Relaxed structures from a DFT study of the etch step (*N)2(*NH)SnF + HF(g) + H2O(g) → (*N)2SnF2···*NH2 + H2O(g) (HF adding across the Sn-N back bond (to *NH), with H2O as the proton's relay; Sn in place of the reacting Si atom) on β-Si3N4(0001) with 6.0 NH2 and 6.0 NH per nm²

They can include metastable forms, forms that only their symmetry keeps from distorting, and reference structures, such as a clean host or a free molecule. Many lattices were held, and may come from another functional. Learned potentials proposed many of the starting structures, and made any amorphous part.

A slab (2 F, 46 H, 68 N, 1 O, 44 Si and 1 Sn atoms), relaxed in r2SCAN+rVV10 with the first 60 atoms held:
162
Lattice="13.1581 0 0 -6.5791 11.3953 0 0 0 25" pbc="T T F"
H 10.907 0.976 6
H 6.859 1.361 6
H 1.971 1.461 6
H 4.328 4.775 6
H 0.28 5.159 6
H 8.55 5.26 6
H -2.251 8.573 6
H 6.859 8.958 6
H 1.971 9.058 6
H 4.546 1.866 6.36
H -0.657 2.727 6.36
H 9.269 3.005 6.359
H -2.033 5.664 6.36
H 5.922 6.525 6.36
H 2.689 6.803 6.359
H 4.546 9.463 6.36
H -0.657 10.323 6.36
H -3.89 10.602 6.359
N 8.772 0 7.197
Si 10.487 0.212 7.197
Si 7.731 1.379 7.197
Si 1.52 2.207 7.197
N -0.203 2.392 7.197
N 4.609 2.426 7.197
N 8.752 2.779 7.197
N 2.193 3.798 7.197
Si 3.908 4.011 7.197
Si 1.152 5.177 7.197
Si 8.099 6.006 7.197
N -1.97 6.225 7.197
N 6.376 6.191 7.197
N 2.173 6.577 7.197
N -4.386 7.597 7.197
Si -2.672 7.809 7.197
Si 7.731 8.975 7.197
Si 1.52 9.804 7.197
N -0.203 9.989 7.197
N 4.609 10.023 7.197
N -4.406 10.375 7.197
N 4.386 0 8.649
N 10.985 1.02 8.649
N 1.97 1.372 8.649
N 6.783 1.406 8.649
Si 5.059 1.591 8.649
Si -1.152 2.42 8.649
Si 9.251 3.586 8.649
N -2.193 3.799 8.649
N 4.406 4.818 8.649
N 0.203 5.205 8.649
N 8.549 5.171 8.649
Si -1.52 5.389 8.649
Si 5.427 6.218 8.649
Si 2.672 7.384 8.649
N 4.386 7.597 8.649
N -2.173 8.617 8.649
N 1.97 8.969 8.649
N 6.782 9.003 8.649
Si 5.059 9.188 8.649
Si -1.152 10.017 8.649
Si -3.908 11.183 8.649
N 8.767 0.015 10.125
Si 10.487 0.207 10.092
Si 7.726 1.403 10.108
Si 1.503 2.206 10.087
N -0.224 2.404 10.113
N 4.606 2.414 10.095
N 8.758 2.8 10.104
Si 3.915 4.005 10.112
Si 1.158 5.194 10.119
Si 8.088 5.999 10.106
N -1.946 6.216 10.095
N 6.364 6.194 10.088
N 2.183 6.597 10.103
N 8.774 7.582 10.127
Si -2.666 7.795 10.1
Si 7.739 8.962 10.094
Si 1.51 9.817 10.097
N -0.212 9.982 10.09
N 4.617 10.02 10.093
N -4.364 10.325 10.062
N 2.192 3.798 10.163
N 1.979 1.27 11.421
Si 5.041 1.567 11.547
Si -3.883 11.128 11.508
N 10.983 1.012 11.554
N 6.765 1.425 11.555
Si -1.171 2.425 11.582
Si 9.244 3.617 11.567
N -2.193 3.817 11.644
N 4.428 4.812 11.564
N 0.234 5.229 11.591
N 8.54 5.19 11.565
Si -1.494 5.401 11.563
Si 5.429 6.223 11.551
Si 2.674 7.433 11.551
N 4.394 7.612 11.637
N -2.173 8.599 11.551
N 1.961 9.001 11.552
N 6.802 9.034 11.552
Si 5.086 9.195 11.552
Si -1.149 9.985 11.551
N -2.179 11.362 11.63
N 4.398 2.407 12.917
N 8.725 2.736 12.927
N 6.441 6.245 12.918
N -2.019 6.268 12.935
N -0.165 9.984 12.944
N 4.553 10.057 12.939
N -4.442 10.388 12.949
Si 10.41 0.2 12.956
Si 7.691 1.386 13.022
Si 8.129 6.03 13.032
N 2.162 6.635 12.966
Si -2.679 7.842 13.025
Si 7.722 8.988 13.027
Si 1.525 9.801 13.032
N 8.732 0.013 13.139
N -0.306 2.405 13.077
Si 3.965 4.085 13.069
Si 1.154 5.263 13.077
Sn 1.699 2.095 13.216
N -4.381 7.631 13.169
N 2.278 4.005 13.356
H -0.506 3.261 13.608
H -2.443 5.633 13.614
H 6.08 6.884 13.626
H 4.125 9.416 13.612
H 2.906 6.624 13.661
H -3.743 10.416 13.691
H -0.559 10.595 13.656
H 4.686 1.93 13.771
H 9.205 2.919 13.809
H 11.915 1.437 14.222
N 6.682 1.354 14.425
N 0.113 5.158 14.444
N -2.242 8.727 14.437
N 6.717 8.887 14.426
N 11.007 0.981 14.474
N 4.581 4.857 14.467
N 8.683 5.27 14.465
N 2.119 9.076 14.475
H 5.564 5.052 14.58
H -0.608 5.852 14.575
H -1.266 8.874 14.649
H 6.069 9.643 14.586
H 1.795 8.155 14.73
H 6.419 2.274 14.765
H 8.552 4.322 14.793
F 2.087 1.251 14.914
H 10.347 1.727 14.941
H 11.14 0.266 15.187
H 7.146 0.875 15.197
H 8.897 5.886 15.236
H 4.122 4.605 15.332
H 0.569 4.908 15.311
H -2.773 8.507 15.268
H 7.214 8.652 15.276
H 2.114 9.719 15.265
F 9.424 2.562 15.613
H 8.955 1.193 16.252
O 8.724 0.25 16.492
H 8.597 0.256 17.444

A slab (1 F, 43 H, 68 N, 44 Si and 1 Sn atoms), relaxed in r2SCAN+rVV10 with the first 60 atoms held:
157
Lattice="13.1581 0 0 -6.5791 11.3953 0 0 0 25" pbc="T T F"
H 10.907 0.976 6
H 6.859 1.361 6
H 1.971 1.461 6
H 4.328 4.775 6
H 0.28 5.159 6
H 8.55 5.26 6
H -2.251 8.573 6
H 6.859 8.958 6
H 1.971 9.058 6
H 4.546 1.866 6.36
H -0.657 2.727 6.36
H 9.269 3.005 6.359
H -2.033 5.664 6.36
H 5.922 6.525 6.36
H 2.689 6.803 6.359
H 4.546 9.463 6.36
H -0.657 10.323 6.36
H -3.89 10.602 6.359
N 8.772 0 7.197
Si 10.487 0.212 7.197
Si 7.731 1.379 7.197
Si 1.52 2.207 7.197
N -0.203 2.392 7.197
N 4.609 2.426 7.197
N 8.752 2.779 7.197
N 2.193 3.798 7.197
Si 3.908 4.011 7.197
Si 1.152 5.177 7.197
Si 8.099 6.006 7.197
N -1.97 6.225 7.197
N 6.376 6.191 7.197
N 2.173 6.577 7.197
N -4.386 7.597 7.197
Si -2.672 7.809 7.197
Si 7.731 8.975 7.197
Si 1.52 9.804 7.197
N -0.203 9.989 7.197
N 4.609 10.023 7.197
N -4.406 10.375 7.197
N 4.386 0 8.649
N 10.985 1.02 8.649
N 1.97 1.372 8.649
N 6.783 1.406 8.649
Si 5.059 1.591 8.649
Si -1.152 2.42 8.649
Si 9.251 3.586 8.649
N -2.193 3.799 8.649
N 4.406 4.818 8.649
N 0.203 5.205 8.649
N 8.549 5.171 8.649
Si -1.52 5.389 8.649
Si 5.427 6.218 8.649
Si 2.672 7.384 8.649
N 4.386 7.597 8.649
N -2.173 8.617 8.649
N 1.97 8.969 8.649
N 6.782 9.003 8.649
Si 5.059 9.188 8.649
Si -1.152 10.017 8.649
Si -3.908 11.183 8.649
N 8.765 0.014 10.127
Si 10.487 0.208 10.103
Si 7.73 1.403 10.106
Si 1.501 2.207 10.088
N -0.226 2.401 10.114
N 4.615 2.416 10.097
N 8.754 2.803 10.1
Si 3.916 4.005 10.113
Si 1.158 5.193 10.118
Si 8.085 6 10.101
N -1.948 6.214 10.097
N 6.364 6.196 10.088
N 2.183 6.595 10.1
N 8.775 7.582 10.131
Si -2.664 7.794 10.1
Si 7.739 8.965 10.095
Si 1.511 9.817 10.095
N -0.212 9.984 10.089
N 4.617 10.02 10.09
N -4.36 10.326 10.064
N 2.192 3.799 10.163
N 1.991 1.277 11.422
Si 5.051 1.573 11.549
Si 5.425 6.228 11.549
Si 2.677 7.43 11.547
N 1.961 8.997 11.547
Si -3.876 11.135 11.507
N 10.971 1.009 11.56
N 6.778 1.439 11.564
Si -1.177 2.409 11.586
Si 9.247 3.616 11.559
N -2.194 3.812 11.646
N 4.431 4.813 11.566
N 0.232 5.231 11.591
N 8.531 5.186 11.561
Si -1.495 5.394 11.565
N 4.395 7.616 11.634
N -2.171 8.601 11.553
N 6.804 9.036 11.553
Si 5.083 9.204 11.553
Si -1.146 9.986 11.55
N -2.17 11.368 11.637
N 4.431 2.424 12.916
N 8.747 2.741 12.942
N -2.03 6.264 12.934
N 6.438 6.265 12.918
N -0.154 9.994 12.938
N 4.562 10.068 12.933
N -4.435 10.395 12.947
Si 10.46 0.237 13.029
Si 7.719 1.379 13.015
Si 8.126 6.046 13.012
N 2.175 6.613 12.955
Si -2.678 7.842 13.026
Si 7.721 9.002 13.028
Si 1.54 9.81 13.018
N -0.307 2.384 13.061
Si 3.96 4.085 13.068
Si 1.153 5.25 13.074
N 8.749 0.009 13.168
Sn 1.669 2.089 13.216
N -4.383 7.64 13.18
N 2.277 3.992 13.364
H 9.506 2.672 13.623
H -2.45 5.633 13.619
H 2.93 6.588 13.638
H 6.089 6.933 13.606
H 4.185 9.429 13.633
H -0.544 10.616 13.643
H -0.577 3.169 13.655
H -3.74 10.425 13.692
H 4.574 1.897 13.772
N 6.714 1.372 14.433
N 8.676 5.212 14.42
N -2.228 8.728 14.436
N 6.718 8.919 14.432
N 2.103 9.017 14.447
N 10.822 1.105 14.476
H 8.412 4.243 14.534
N 4.567 4.875 14.463
N 0.118 5.177 14.45
H 5.543 5.109 14.564
H -0.597 5.881 14.566
H 1.771 8.081 14.633
H -1.246 8.868 14.622
H 6.087 9.696 14.58
H 11.783 1.358 14.657
H 6.313 2.262 14.708
F 2.193 1.262 14.892
H 7.162 0.952 15.238
H 10.359 0.741 15.299
H 4.108 4.643 15.332
H 0.587 4.958 15.319
H 8.621 5.728 15.288
H -2.731 8.472 15.275
H 7.234 8.719 15.28
H 2.079 9.592 15.279

A slab (2 F, 46 H, 68 N, 1 O, 44 Si and 1 Sn atoms), relaxed in r2SCAN+rVV10 with the first 60 atoms held:
162
Lattice="13.1581 0 0 -6.5791 11.3953 0 0 0 25" pbc="T T F"
H 10.907 0.976 6
H 6.859 1.361 6
H 1.971 1.461 6
H 4.328 4.775 6
H 0.28 5.159 6
H 8.55 5.26 6
H -2.251 8.573 6
H 6.859 8.958 6
H 1.971 9.058 6
H 4.546 1.866 6.36
H -0.657 2.727 6.36
H 9.269 3.005 6.359
H -2.033 5.664 6.36
H 5.922 6.525 6.36
H 2.689 6.803 6.359
H 4.546 9.463 6.36
H -0.657 10.323 6.36
H -3.89 10.602 6.359
N 8.772 0 7.197
Si 10.487 0.212 7.197
Si 7.731 1.379 7.197
Si 1.52 2.207 7.197
N -0.203 2.392 7.197
N 4.609 2.426 7.197
N 8.752 2.779 7.197
N 2.193 3.798 7.197
Si 3.908 4.011 7.197
Si 1.152 5.177 7.197
Si 8.099 6.006 7.197
N -1.97 6.225 7.197
N 6.376 6.191 7.197
N 2.173 6.577 7.197
N -4.386 7.597 7.197
Si -2.672 7.809 7.197
Si 7.731 8.975 7.197
Si 1.52 9.804 7.197
N -0.203 9.989 7.197
N 4.609 10.023 7.197
N -4.406 10.375 7.197
N 4.386 0 8.649
N 10.985 1.02 8.649
N 1.97 1.372 8.649
N 6.783 1.406 8.649
Si 5.059 1.591 8.649
Si -1.152 2.42 8.649
Si 9.251 3.586 8.649
N -2.193 3.799 8.649
N 4.406 4.818 8.649
N 0.203 5.205 8.649
N 8.549 5.171 8.649
Si -1.52 5.389 8.649
Si 5.427 6.218 8.649
Si 2.672 7.384 8.649
N 4.386 7.597 8.649
N -2.173 8.617 8.649
N 1.97 8.969 8.649
N 6.782 9.003 8.649
Si 5.059 9.188 8.649
Si -1.152 10.017 8.649
Si -3.908 11.183 8.649
N 8.767 0.019 10.125
Si 10.489 0.212 10.105
Si 7.73 1.407 10.108
Si 1.5 2.206 10.089
N -0.225 2.402 10.112
N 4.613 2.413 10.096
N 8.755 2.806 10.101
Si 3.918 4.005 10.119
Si 1.157 5.193 10.122
Si 8.086 5.997 10.104
N -1.944 6.21 10.101
N 6.365 6.2 10.089
N 2.18 6.597 10.101
N 8.777 7.582 10.131
Si -2.66 7.789 10.102
Si 7.743 8.962 10.08
Si 1.513 9.822 10.094
N -0.211 9.979 10.087
N 4.616 10.022 10.089
N -4.362 10.326 10.061
N 2.193 3.797 10.167
N 1.983 1.275 11.425
Si 5.051 1.56 11.541
Si 5.422 6.227 11.549
Si 2.671 7.44 11.543
N 1.966 9.01 11.548
N 6.798 9.039 11.54
Si 5.07 9.199 11.547
Si -1.144 9.976 11.547
Si -3.873 11.142 11.497
N 10.986 1 11.566
N 6.778 1.441 11.567
Si -1.167 2.408 11.591
Si 9.249 3.619 11.562
N -2.19 3.808 11.648
N 4.438 4.803 11.575
N 0.242 5.235 11.602
N 8.534 5.19 11.565
Si -1.488 5.389 11.573
N 4.388 7.615 11.615
N -2.168 8.589 11.558
N -2.168 11.356 11.619
N 4.396 2.38 12.904
N 8.749 2.741 12.942
N -2.033 6.251 12.945
N 6.437 6.307 12.906
Si 7.77 8.985 12.949
N -0.159 9.987 12.937
N 4.576 10.052 12.948
N -4.409 10.375 12.934
Si 10.465 0.229 13.034
Si 7.721 1.379 13.023
Si 8.11 6.033 13.027
N 2.167 6.645 12.96
Si -2.668 7.83 13.034
Si 1.534 9.811 13.028
N -0.278 2.398 13.055
Si 3.999 4.056 13.096
Si 1.169 5.268 13.089
N 8.756 0.008 13.166
Sn 1.707 2.125 13.216
N -4.384 7.631 13.18
N 2.312 4.029 13.385
H 9.504 2.679 13.628
H -0.556 3.183 13.647
H -2.457 5.625 13.633
H 4.18 9.408 13.638
H -0.553 10.601 13.646
H 2.871 6.745 13.688
H 5.942 6.65 13.738
H -3.692 10.379 13.66
H 4.614 1.891 13.769
N 6.714 1.361 14.435
H 5.789 4.696 14.421
N 8.638 5.222 14.446
N -2.245 8.72 14.449
H 6.314 10.085 14.441
N 10.847 1.094 14.47
H 8.399 4.243 14.531
N 4.792 4.548 14.528
N 0.136 5.181 14.462
N 2.078 9.043 14.463
N 6.786 9.179 14.467
H 11.792 1.411 14.632
H -0.591 5.87 14.584
H -1.265 8.872 14.64
H 1.767 8.121 14.723
H 6.011 8.428 14.694
H 6.305 2.233 14.753
F 2.108 1.191 14.868
H 4.442 5.364 15.022
F 5.132 7.415 15.137
H 7.128 0.886 15.227
H 10.372 0.801 15.312
H 0.604 4.954 15.329
H 8.41 5.735 15.296
H -2.734 8.41 15.28
H 7.414 9.139 15.273
H 2.251 9.629 15.265
H 6.392 7.119 16.135
O 7.301 7.119 16.535
H 7.171 6.929 17.467

A slab (1 F, 43 H, 68 N, 44 Si and 1 Sn atoms), relaxed in r2SCAN+rVV10 with the first 60 atoms held:
157
Lattice="13.1581 0 0 -6.5791 11.3953 0 0 0 25" pbc="T T F"
H 10.907 0.976 6
H 6.859 1.361 6
H 1.971 1.461 6
H 4.328 4.775 6
H 0.28 5.159 6
H 8.55 5.26 6
H -2.251 8.573 6
H 6.859 8.958 6
H 1.971 9.058 6
H 4.546 1.866 6.36
H -0.657 2.727 6.36
H 9.269 3.005 6.359
H -2.033 5.664 6.36
H 5.922 6.525 6.36
H 2.689 6.803 6.359
H 4.546 9.463 6.36
H -0.657 10.323 6.36
H -3.89 10.602 6.359
N 8.772 0 7.197
Si 10.487 0.212 7.197
Si 7.731 1.379 7.197
Si 1.52 2.207 7.197
N -0.203 2.392 7.197
N 4.609 2.426 7.197
N 8.752 2.779 7.197
N 2.193 3.798 7.197
Si 3.908 4.011 7.197
Si 1.152 5.177 7.197
Si 8.099 6.006 7.197
N -1.97 6.225 7.197
N 6.376 6.191 7.197
N 2.173 6.577 7.197
N -4.386 7.597 7.197
Si -2.672 7.809 7.197
Si 7.731 8.975 7.197
Si 1.52 9.804 7.197
N -0.203 9.989 7.197
N 4.609 10.023 7.197
N -4.406 10.375 7.197
N 4.386 0 8.649
N 10.985 1.02 8.649
N 1.97 1.372 8.649
N 6.783 1.406 8.649
Si 5.059 1.591 8.649
Si -1.152 2.42 8.649
Si 9.251 3.586 8.649
N -2.193 3.799 8.649
N 4.406 4.818 8.649
N 0.203 5.205 8.649
N 8.549 5.171 8.649
Si -1.52 5.389 8.649
Si 5.427 6.218 8.649
Si 2.672 7.384 8.649
N 4.386 7.597 8.649
N -2.173 8.617 8.649
N 1.97 8.969 8.649
N 6.782 9.003 8.649
Si 5.059 9.188 8.649
Si -1.152 10.017 8.649
Si -3.908 11.183 8.649
N 8.765 0.014 10.126
Si 10.487 0.208 10.103
Si 7.73 1.403 10.106
Si 1.501 2.206 10.088
N -0.226 2.402 10.114
N 4.615 2.416 10.097
N 8.754 2.803 10.1
Si 3.916 4.005 10.113
Si 1.158 5.193 10.118
Si 8.085 6 10.101
N -1.949 6.214 10.096
N 6.363 6.196 10.088
N 2.184 6.594 10.1
N 8.775 7.582 10.131
Si -2.665 7.794 10.1
Si 7.74 8.965 10.095
Si 1.511 9.817 10.095
N -0.212 9.984 10.089
N 4.616 10.019 10.09
N -4.359 10.327 10.064
N 2.192 3.798 10.164
N 1.991 1.277 11.422
Si 5.053 1.574 11.55
Si 5.425 6.228 11.548
Si 2.677 7.43 11.547
N 1.961 8.996 11.547
Si -3.875 11.136 11.507
N 10.971 1.008 11.561
N 6.778 1.439 11.563
Si -1.179 2.41 11.586
Si 9.245 3.615 11.56
N -2.196 3.813 11.645
N 4.431 4.812 11.566
N 0.231 5.23 11.59
N 8.529 5.185 11.561
Si -1.496 5.394 11.564
N 4.395 7.616 11.634
N -2.171 8.601 11.552
N 6.804 9.035 11.552
Si 5.083 9.204 11.553
Si -1.145 9.987 11.551
N -2.169 11.369 11.638
N 4.435 2.427 12.915
N 8.746 2.74 12.942
N -2.031 6.264 12.933
N 6.437 6.268 12.918
N -0.153 9.991 12.939
N 4.564 10.067 12.934
N -4.433 10.394 12.948
Si 10.46 0.236 13.031
Si 7.719 1.376 13.016
Si 8.125 6.046 13.011
N 2.174 6.614 12.955
Si -2.679 7.843 13.025
Si 7.722 9.003 13.027
Si 1.541 9.808 13.019
N -0.312 2.388 13.063
Si 3.959 4.086 13.069
Si 1.153 5.251 13.074
N 8.75 0.007 13.168
Sn 1.664 2.09 13.215
N -4.384 7.639 13.18
N 2.276 3.991 13.363
H 9.504 2.671 13.625
H -2.45 5.632 13.617
H 2.93 6.588 13.637
H 6.087 6.938 13.604
H 4.194 9.429 13.638
H -0.54 10.617 13.642
H -0.577 3.18 13.651
H -3.735 10.42 13.691
H 4.552 1.89 13.77
N 6.713 1.361 14.433
N 0.118 5.178 14.449
N 8.675 5.212 14.42
N -2.23 8.728 14.435
N 6.719 8.923 14.431
N 2.104 9.014 14.446
N 10.82 1.104 14.477
H 8.404 4.246 14.54
N 4.566 4.878 14.463
H 11.778 1.376 14.648
H 5.541 5.112 14.562
H -0.595 5.884 14.564
H 1.778 8.076 14.631
H -1.247 8.875 14.618
H 6.104 9.711 14.588
H 6.295 2.244 14.704
F 2.202 1.264 14.888
H 7.167 0.951 15.239
H 10.369 0.737 15.306
H 4.11 4.647 15.334
H 0.587 4.959 15.318
H 8.625 5.732 15.285
H -2.729 8.467 15.275
H 7.233 8.705 15.276
H 2.085 9.585 15.28

A slab (2 F, 46 H, 68 N, 1 O, 44 Si and 1 Sn atoms), relaxed in r2SCAN+rVV10 with the first 60 atoms held:
162
Lattice="13.1581 0 0 -6.5791 11.3953 0 0 0 25" pbc="T T F"
H 10.907 0.976 6
H 6.859 1.361 6
H 1.971 1.461 6
H 4.328 4.775 6
H 0.28 5.159 6
H 8.55 5.26 6
H -2.251 8.573 6
H 6.859 8.958 6
H 1.971 9.058 6
H 4.546 1.866 6.36
H -0.657 2.727 6.36
H 9.269 3.005 6.359
H -2.033 5.664 6.36
H 5.922 6.525 6.36
H 2.689 6.803 6.359
H 4.546 9.463 6.36
H -0.657 10.323 6.36
H -3.89 10.602 6.359
N 8.772 0 7.197
Si 10.487 0.212 7.197
Si 7.731 1.379 7.197
Si 1.52 2.207 7.197
N -0.203 2.392 7.197
N 4.609 2.426 7.197
N 8.752 2.779 7.197
N 2.193 3.798 7.197
Si 3.908 4.011 7.197
Si 1.152 5.177 7.197
Si 8.099 6.006 7.197
N -1.97 6.225 7.197
N 6.376 6.191 7.197
N 2.173 6.577 7.197
N -4.386 7.597 7.197
Si -2.672 7.809 7.197
Si 7.731 8.975 7.197
Si 1.52 9.804 7.197
N -0.203 9.989 7.197
N 4.609 10.023 7.197
N -4.406 10.375 7.197
N 4.386 0 8.649
N 10.985 1.02 8.649
N 1.97 1.372 8.649
N 6.783 1.406 8.649
Si 5.059 1.591 8.649
Si -1.152 2.42 8.649
Si 9.251 3.586 8.649
N -2.193 3.799 8.649
N 4.406 4.818 8.649
N 0.203 5.205 8.649
N 8.549 5.171 8.649
Si -1.52 5.389 8.649
Si 5.427 6.218 8.649
Si 2.672 7.384 8.649
N 4.386 7.597 8.649
N -2.173 8.617 8.649
N 1.97 8.969 8.649
N 6.782 9.003 8.649
Si 5.059 9.188 8.649
Si -1.152 10.017 8.649
Si -3.908 11.183 8.649
N 8.764 0.015 10.115
Si 10.484 0.208 10.101
Si 7.727 1.403 10.113
Si 1.499 2.205 10.09
N -0.227 2.406 10.113
N 4.613 2.416 10.097
N 8.75 2.806 10.1
Si 3.917 4.003 10.115
Si 1.159 5.194 10.12
Si 8.081 5.998 10.101
N -1.948 6.217 10.099
N 6.361 6.195 10.091
N 2.185 6.594 10.102
N 8.772 7.581 10.133
Si -2.67 7.793 10.085
Si 7.736 8.967 10.097
Si 1.517 9.818 10.093
N -0.208 9.979 10.084
N 4.618 10.019 10.09
N -4.358 10.324 10.067
N 2.192 3.798 10.169
N 1.981 1.272 11.426
Si 2.674 7.435 11.549
N -2.173 8.61 11.537
N 1.962 8.999 11.545
Si -1.135 10.001 11.54
Si -3.868 11.139 11.505
N 10.965 1.01 11.554
N 6.778 1.443 11.572
Si 5.055 1.575 11.553
Si -1.184 2.407 11.582
Si 9.241 3.614 11.562
N -2.199 3.816 11.643
N 4.435 4.805 11.573
N 0.232 5.238 11.595
N 8.53 5.191 11.565
Si -1.492 5.387 11.561
Si 5.42 6.228 11.553
N 4.393 7.617 11.637
N 6.805 9.037 11.559
Si 5.081 9.208 11.557
N -2.166 11.37 11.607
N 4.393 2.399 12.92
N -2.032 6.261 12.943
N 6.432 6.273 12.924
Si -2.714 7.815 12.945
N -0.165 9.97 12.938
N 4.561 10.073 12.935
N -4.401 10.375 12.943
Si 10.445 0.241 13.027
N 8.745 2.757 12.951
Si 8.112 6.04 13.017
N 2.171 6.621 12.96
Si 7.715 9.018 13.041
Si 1.533 9.817 13.017
N 8.738 0.013 13.129
Si 7.713 1.397 13.051
N -0.316 2.384 13.051
Si 3.965 4.074 13.076
Si 1.154 5.255 13.081
Sn 1.656 2.109 13.209
N -4.388 7.642 13.181
N 2.279 4.001 13.376
H 9.509 2.677 13.626
H -2.511 5.63 13.593
H 2.928 6.593 13.641
H 6.085 6.937 13.618
H 4.167 9.44 13.632
H -0.608 3.146 13.661
H -0.609 10.51 13.685
H 4.561 1.872 13.776
H -3.861 10.616 13.772
N 8.685 5.229 14.43
N 6.733 8.937 14.45
N 2.102 9.038 14.448
N 10.792 1.11 14.469
N 6.854 1.537 14.524
H 8.445 4.253 14.547
N 4.581 4.861 14.467
N 0.119 5.167 14.453
N -2.099 8.594 14.479
H 6.053 9.68 14.549
H 5.559 5.087 14.562
H -0.658 5.798 14.56
H 1.809 8.092 14.642
H -1.131 8.313 14.634
H -2.073 9.71 14.59
H 11.744 1.336 14.712
H 6.445 2.446 14.704
H 6.22 0.815 14.86
F 1.985 1.246 14.922
F -1.927 11.035 14.862
H 10.223 0.864 15.268
H 4.142 4.605 15.34
H 0.565 4.932 15.328
H 8.57 5.747 15.293
H -2.678 8.275 15.258
H 7.304 8.873 15.288
H 2.073 9.62 15.276
H -3.222 10.632 15.933
H -4.701 10.821 16.114
O -4.02 10.15 16.237

A slab (2 F, 46 H, 68 N, 1 O, 44 Si and 1 Sn atoms), relaxed in r2SCAN+rVV10 with the first 60 atoms held:
162
Lattice="13.1581 0 0 -6.5791 11.3953 0 0 0 25" pbc="T T F"
H 10.907 0.976 6
H 6.859 1.361 6
H 1.971 1.461 6
H 4.328 4.775 6
H 0.28 5.159 6
H 8.55 5.26 6
H -2.251 8.573 6
H 6.859 8.958 6
H 1.971 9.058 6
H 4.546 1.866 6.36
H -0.657 2.727 6.36
H 9.269 3.005 6.359
H -2.033 5.664 6.36
H 5.922 6.525 6.36
H 2.689 6.803 6.359
H 4.546 9.463 6.36
H -0.657 10.323 6.36
H -3.89 10.602 6.359
N 8.772 0 7.197
Si 10.487 0.212 7.197
Si 7.731 1.379 7.197
Si 1.52 2.207 7.197
N -0.203 2.392 7.197
N 4.609 2.426 7.197
N 8.752 2.779 7.197
N 2.193 3.798 7.197
Si 3.908 4.011 7.197
Si 1.152 5.177 7.197
Si 8.099 6.006 7.197
N -1.97 6.225 7.197
N 6.376 6.191 7.197
N 2.173 6.577 7.197
N -4.386 7.597 7.197
Si -2.672 7.809 7.197
Si 7.731 8.975 7.197
Si 1.52 9.804 7.197
N -0.203 9.989 7.197
N 4.609 10.023 7.197
N -4.406 10.375 7.197
N 4.386 0 8.649
N 10.985 1.02 8.649
N 1.97 1.372 8.649
N 6.783 1.406 8.649
Si 5.059 1.591 8.649
Si -1.152 2.42 8.649
Si 9.251 3.586 8.649
N -2.193 3.799 8.649
N 4.406 4.818 8.649
N 0.203 5.205 8.649
N 8.549 5.171 8.649
Si -1.52 5.389 8.649
Si 5.427 6.218 8.649
Si 2.672 7.384 8.649
N 4.386 7.597 8.649
N -2.173 8.617 8.649
N 1.97 8.969 8.649
N 6.782 9.003 8.649
Si 5.059 9.188 8.649
Si -1.152 10.017 8.649
Si -3.908 11.183 8.649
N 8.764 0.016 10.126
Si 10.487 0.206 10.104
Si 7.73 1.405 10.106
Si 1.5 2.206 10.085
N -0.226 2.398 10.113
N 4.614 2.418 10.096
N 8.75 2.805 10.101
Si 3.916 4.008 10.113
Si 1.159 5.194 10.12
Si 8.085 5.998 10.106
N -1.948 6.214 10.096
N 6.364 6.199 10.085
N 2.182 6.597 10.102
N 8.774 7.581 10.125
Si -2.668 7.793 10.095
Si 7.739 8.963 10.097
Si 1.513 9.819 10.094
N -0.211 9.983 10.088
N 4.619 10.02 10.092
N -4.359 10.327 10.067
N 2.193 3.797 10.163
N 1.994 1.277 11.422
Si 5.048 1.574 11.546
Si 5.429 6.235 11.547
Si 2.677 7.435 11.549
N -2.174 8.601 11.549
N 1.966 9.005 11.547
Si -1.144 9.984 11.545
Si -3.873 11.134 11.508
N 10.967 1.005 11.561
N 6.774 1.437 11.568
Si -1.184 2.405 11.582
Si 9.239 3.622 11.563
N 10.959 3.806 11.638
N 4.428 4.822 11.561
N 0.233 5.223 11.591
N 8.526 5.189 11.567
Si -1.493 5.382 11.555
N 4.395 7.62 11.637
N 6.811 9.039 11.558
Si 5.089 9.207 11.558
N -2.168 11.368 11.635
N 4.421 2.432 12.909
N 8.746 2.737 12.944
N -2.014 6.25 12.922
N 6.441 6.263 12.909
N -0.149 9.986 12.933
N 4.574 10.073 12.938
Si 10.464 0.236 13.036
Si 7.723 1.375 13.01
Si 8.126 6.037 13.043
N 2.152 6.634 12.958
Si -2.681 7.81 13.004
Si 7.726 8.995 13.039
Si 1.547 9.806 13.025
N -4.423 10.388 12.951
N -0.316 2.384 13.056
Si 3.966 4.104 13.068
Si 1.137 5.267 13.088
N 8.75 0.008 13.174
Sn 1.66 2.129 13.192
N -4.374 7.639 13.165
N 2.282 4.016 13.361
H 9.508 2.664 13.622
H 6.071 6.883 13.629
H -0.59 3.169 13.651
H -2.327 5.632 13.666
H 2.89 6.634 13.659
H 4.24 9.434 13.658
H -3.796 10.548 13.736
H -0.57 10.538 13.673
H 4.638 1.95 13.773
H -1.048 8.57 14.433
N 6.747 8.917 14.449
N 10.818 1.109 14.48
N 6.723 1.405 14.464
N 4.589 4.858 14.469
N 0.134 5.146 14.476
N 8.554 5.249 14.488
N -2.057 8.45 14.511
N 2.095 9.021 14.458
H 8.487 4.249 14.577
H 5.563 5.085 14.599
H 11.775 1.372 14.666
H 6.439 2.349 14.717
H -0.609 5.781 14.729
H 1.757 8.095 14.674
H 6.16 9.71 14.667
F 2.076 1.312 14.927
H -2.404 9.34 14.871
H 5.096 0.423 15.06
H 7.262 1.042 15.246
H 9.175 5.675 15.167
H 10.35 0.764 15.307
H 4.092 4.683 15.331
H 0.606 4.802 15.302
H 7.232 8.583 15.273
H 2.127 9.605 15.282
O -2.254 11.27 15.309
H 3.561 0.476 15.35
H -2.253 7.356 15.443
F -2.348 6.482 15.99
